Calculated properties

[r2SCAN] tetragonal CuBi₂AgO₂Se₂ (P4̄m2, No. 115): maximum clamped-ion Pockels coefficient = 0.45 pm/V